Calculated properties

Ca3Pd7As4 (C2/m) was studied in r2SCAN, where its CIE L* equals 73, its a* value equals -1, its CIE 1976 b* coordinate equals 3 and its C* value in CIELAB color space equals 3.
Within r2SCAN, PrV2Al20 (Fd-3m) (remark: metallic, and in good metals electrons carry most of the heat) is found to have a B/G of 1.56, a longitudinal acoustic velocity of 7.32 km s⁻¹, a sound velocity vT (shear mode) of 4.30 km s⁻¹, an average sound speed v_avg of 4.77 km s⁻¹, a Debye temperature TD of 558 K and an amorphous limit of the lattice thermal conductivity of 1.4 W/m·K.
Na2AuSn3 (P63/mmc) was studied in r2SCAN, where its Re(ε) at 633 nm equals 20 and its Im(ε) at 633 nm equals 29.
K4MgCl6 (R-3c) was studied in r²SCAN+rVV10, where its density-of-states mass of conduction electrons equals 0.44 m_e, its effective density of states for electrons at T = 300 K equals 7.3e+18 per cm³, its ΔE to next CB equals 1.16 eV, its mh equals 17 m_e, its DOS effective mass m*_DOS (holes) equals 23 m_e and its effective density of states in the valence band at 300 K equals 2.8e+21 per cm³.